Calculated properties

Calculations on the P-4m2 phase of Si₃Ge with vanadium substituted for 6.25% of its germanium atoms (7.5×10²⁰ dopants per cm³) (ordered alloy, periodic array of neutral dopants, at the undoped r2SCAN lattice, no spin-orbit coupling) with DFT (r2SCAN) (remark: not checked against measurements) yield a mean energy of the minority-spin V d level in the conduction band (above the valence band edge) of 1.44 eV, a bottom of the minority-spin V d level in the conduction band (above the valence band edge) of 0.60 eV, a top of the minority-spin V d level in the conduction band (above the valence band edge) of 2.55 eV, a filling of the minority-spin V d level in the conduction band of 0.0 % and a share on V of the minority-spin V d level in the conduction band of 48 %.

Calculations on V-doped SiGe (F-43m, 7.3×10²⁰ cm⁻³, 3.12% of Ge sites substituted) (ordered alloy, periodic array of neutral dopants, at the undoped r2SCAN lattice, no spin-orbit coupling) with TASK on r2SCAN geometries (remark: not checked against measurements) yield a mean energy of the minority-spin V d level in the conduction band (above the valence band edge) of 2.36 eV, a bottom of the minority-spin V d level in the conduction band (above the valence band edge) of 1.83 eV, a top of the minority-spin V d level in the conduction band (above the valence band edge) of 2.70 eV, a filling of the minority-spin V d level in the conduction band of 0.0 % and a share on V of the minority-spin V d level in the conduction band of 29 %.

With LAK on r2SCAN+rVV10 geometries, we obtain for HfS₂ (P-3m1) with V replacing 11.1% of the Hf atoms, i.e. 1.7×10²¹ V atoms per cm³ (bulk layered crystal, periodic array of neutral dopants, at the undoped r2SCAN+rVV10 lattice, no spin-orbit coupling) (remark: not checked against measurements; the valence band edge is ill-defined) a mean energy of the minority-spin V d level in the conduction band (above the valence band edge) of 2.13 eV, a bottom of the minority-spin V d level in the conduction band (above the valence band edge) of 1.35 eV, a top of the minority-spin V d level in the conduction band (above the valence band edge) of 3.32 eV, a filling of the minority-spin V d level in the conduction band of 0.0 % and a share on V of the minority-spin V d level in the conduction band of 55 %.